Simulation summary

HSE06 run on alpha-Al2O3, substitutional germanium on the aluminum site neighboring substitutional germanium on the aluminum site, spin-1/2 center with charge +1 and roughly C3 symmetry (remark: this charge is never the stable one) finished: total spin population on the Al atoms = 0.02 electrons, total spin population on the Ge atoms = 0.41 electrons, total spin population on the O atoms = 0.58 electrons
DD-PBE0 on HSE06 geometries run on w-AlN, substitutional tantalum on the aluminum site, +1 charge state, S = 1/2, symmetry close to Cs finished: total spin population on the Al atoms = 0.11 electrons, total spin population on the N atoms = 0.22 electrons, total spin population on the Ta atoms = 0.67 electrons